Simulation summary

At the r2SCAN level, one H atom captured by the Nb monovacancy in hexagonal NbB<sub>2</sub> (P6/mmm, #191) (H at a site neighboring 1 B) (remark: the real crystal is probably full of vacancies, unlike this ideal one) shows a Bader charge of H of -0.34 e and a Bader volume of H of 4.0 Å³. According to r2SCAN, an excess hydrogen atom in a-Ta<sub>50</sub>C<sub>25</sub>N<sub>25</sub> (in one cell, at the highest saddle of the easiest endless path, with nearby atoms Ta 1.76, Ta 1.80, Ta 1.81, N 1.97 Å away) (remark: a learned potential made the glass) has a Bader charge of H of -0.51 e, a rough partial volume of H of 4.6 Å³ and a largest displacement of a host atom (one of N) of 0.18 Å.